Computed values

Formula & Symmetry & Theory & Result \\
\hline
ZrGe2O6 & #162 & r2SCAN with spin–orbit coupling & spin splitting of the valence band 0.00 meV; valence-band spin-splitting strength αv 0.00 eV Å; conduction band spin-splitting energy 0.00 meV; spin-splitting parameter α of the conduction band 0.00 eV Å \\
HgPd2PtO6 & #65 & r²SCAN & partial DOS of Hg 5d states at EF per eV and Hg atom 0.013; partial DOS of Pd 4d states at EF per eV and Pd atom 0.22; partial DOS of Pt 5d states at EF per eV and Pt atom 0.43; partial DOS of O 2p states at EF per eV and O atom 0.084 \\
La2Pd4Ge3As & P4mm & r²SCAN & average QTAIM atomic volume of La 21.7 Å³; average QTAIM atomic volume of Pd 19.2 Å³; average QTAIM atomic volume of Ge 18.1 Å³; average QTAIM atomic volume of As 20.6 Å³ \\
La3GdCu2O8 & P4mm & r²SCAN & E_form -2.87 eV per atom \\
Ba3Zn2Si2 & #12 & r²SCAN & Ba 5p PDOS per atom integrated over occupied states 6.0; barycentre of the filled part of the Ba 5p band referenced to the Fermi energy -14.00 eV; Zn 3d PDOS per atom integrated over occupied states 10; barycentre of the filled part of the Zn 3d band referenced to the Fermi energy -7.45 eV; Si 3p PDOS per atom integrated over occupied states 3.9; barycentre of the filled part of the Si 3p band referenced to the Fermi energy -1.86 eV \\
C10H6ClNO & #14 & r2SCAN+rVV10 & hole effective mass along the a axis 2.1 m_e; hole effective mass along b 10 m_e \\
La2RhIr3Ga4 & P-4m2 & r²SCAN & partial DOS of La 5d states at EF per eV and La atom 0.44; partial DOS of La 4f states at EF per eV and La atom 0.068; partial DOS of Rh 4d states at EF per eV and Rh atom 0.19; partial DOS of Ir 5d states at EF per eV and Ir atom 0.39; partial DOS of Ga 4s states at EF per eV and Ga atom 0.054; partial DOS of Ga 4p states at EF per eV and Ga atom 0.31 \\
TaMo3Se2S6 & #25 & r2SCAN+rVV10 & C44 12.6 GPa; C55 78.4 GPa; C66 13.2 GPa \\
Sc2MgIn3 & #65 & r²SCAN & computed band gap 0.00 eV \\
Pt5SnGe & #123 & r²SCAN & compression modulus 214 GPa \\
K2CuPdF6 & I4/mmm & r2SCAN shifted to the HSE06 gap & direct optical absorption onset E_onset at 1 μm⁻¹ 3.54 eV; computed absorption onset energy minus bandgap 0.27 eV; direct optical absorption onset E_onset at 10 μm⁻¹ 3.61 eV; direct optical absorption coefficient α at λ = 589 nm 0.00 per μm; photovoltaic efficiency limit of a 0.5 μm film from direct optical transitions 1.0 % \\
FeCoNiAl & #216 & r²SCAN & partial DOS of Fe 3d states at EF per eV and Fe atom 0.60; partial DOS of Co 3d states at EF per eV and Co atom 0.16; partial DOS of Ni 3d states at EF per eV and Ni atom 0.62; partial DOS of Al 3p states at EF per eV and Al atom 0.24 \\